First-principles data

When Al1 Ga1 N3 Sc1 (space group P3m1) (ε_[11̄00] = +1%, uniaxial) is calculated with PBEsol (remark: without LO-TO splitting), the highest phonon wavenumber at q = 0 (without LO–TO splitting) is 697 cm⁻¹.
We ran HSE06 on Al1 In1 P2 (space group I4̄2d) ((001)-plane biaxial strain: +3%) (remark: without LO-TO splitting) and found that its highest phonon wavenumber at q = 0 (without LO–TO splitting) is 422 cm⁻¹.
When Co1 Fe2 Rh6 Zr3 (space group C2/m) is calculated with PBEsol (remark: not the ground state; without LO-TO splitting), the highest phonon wavenumber at q = 0 (without LO–TO splitting) is 246 cm⁻¹.
When tungsten (space group Pm3̄n) (+2.4% biaxial strain in (110), no Poisson relaxation) is calculated with PBEsol (remark: without LO-TO splitting), the highest phonon wavenumber at q = 0 (without LO–TO splitting) is 232 cm⁻¹.